DFT results

Q: What does r²SCAN give for an O vacancy near the interface of SiO2 on the polar faces of GaN (2.5 Å into the amorphous SiO2 from interface 1, the Ga face, (0001), of GaN against SiO2) (remark: one site in one model; a metastable level in HSE06; the same calculation in HSE06 missed its lab check)?
A: The E_t − E_v (+1/0), GaN is 0.35 eV.

Q: What does r²SCAN give for the F-decorated V_N near the interface between Al2O3 and GaN(0001) (distance from interface 1 1.5 Å, within GaN, (0001) Ga-face in contact with Al2O3) (remark: one site in one model; a metastable level in HSE06; its depth differs with its charge; the same calculation in HSE06 missed its lab check)?
A: The E_t − E_v (+1/0), GaN is 1.25 eV.